We ran GGA-PBEsol on Mn4Rh4CoIr3Si4 (P-43m) and found that its density of states within about 0.4 eV of the Fermi level is 0.567 states/eV per atom, its spin polarisation near the Fermi level is -9.74 %, its largest spin moment on one atom is 3.524 μB and its energy of mixing from MnRhCoSi and MnRhIrSi in the F-43m structure is 0.882 meV/atom. When a neutral Mo-on-Ni antisite (MoNi) (site 2 of 2) in MoPtNi2 (Pnma, orthorhombic) (32-atom simulation cell) is calculated with BEEF-vdW, the density of states within about 0.4 eV of the Fermi level is 0.818 states/eV per atom. When a neutral Pt-on-Hf antisite (PtHf) in B33 HfPt (Cmcm, orthorhombic) (24-atom simulation cell) is calculated with GGA-PBEsol, the density of states within about 0.4 eV of the Fermi level is 0.529 states/eV per atom. We ran DFT-LDA on hexagonal pentavanadium trisilicide and found that its density of states within about 0.4 eV of the Fermi level is 0.971 states/eV per atom and its largest spin moment on one atom is 0.000 μB.